First-principles data

| formula | system | theory | remark | result |
|---|---|---|---|---|
| an O vacancy with added F near the interface of amorphous HfO2 on amorphous SiO2 | 2.7 Å into the amorphous HfO2 from interface 1 | HSE06 | one site in one model; not checked against measurements | binding energy of F relative to a free F atom (positive if bound), charge state +1 before and after binding 6.58 eV; binding energy of F relative to a free F atom (positive if bound), charge state 0 before and after binding 6.11 eV |
| nitrogen dangling bond with two Al neighbours and one Ga neighbour plus an added F atom, near the interface of SiO₂ grown on the polar faces of Al₀.₂₅Ga₀.₇₅N | 1.0 Å into the Al0.25Ga0.75N from interface 2, the N face, (000-1), of Al0.25Ga0.75N against SiO2 | HSE06 | one site in one model; the site was built around H, so may be tight; a lower structure may be missing; not checked against measurements | binding energy of F relative to a free F atom (positive if bound), charge state 0 before and after binding 1.87 eV; binding energy relative to an isolated F atom (positive if bound) with the Fermi level at the valence band maximum of Al₀.₂₅Ga₀.₇₅N 1.87 eV; binding energy relative to an isolated F atom with the Fermi level at midgap of Al₀.₂₅Ga₀.₇₅N (positive = bound) 1.79 eV |
| Al replacing Ga, plus added F, near the interface of an amorphous HfO₂ layer on amorphous InGaZnO₄ | 2.9 Å into the amorphous InGaZnO4 from interface 1 | HISS | one site in one model; not checked against measurements | binding energy of F relative to a free F atom (positive if bound), charge state +1 before and after binding 3.09 eV; binding energy of F relative to a free F atom (positive if bound), charge state 0 before and after binding 2.00 eV; binding energy of F relative to a free F atom (positive if bound), Fermi level at the VBM of amorphous InGaZnO₄ 1.33 eV; binding energy of F relative to a free F atom (positive if bound), Fermi level at midgap of amorphous InGaZnO₄ 2.65 eV |
| V_O + F near the interface of a-ZrO₂ on a-SiO₂ | 1.2 Å into the amorphous ZrO2 from interface 1 | HISS | one site in one model; includes a wider rearrangement of the stack; its depth differs with its charge; not checked against measurements | binding energy of F relative to a free F atom (positive if bound), charge state +1 before and after binding 7.22 eV; energy gain on capture of a free F atom (positive if bound), Fermi level at the a-ZrO₂ conduction band minimum 5.70 eV |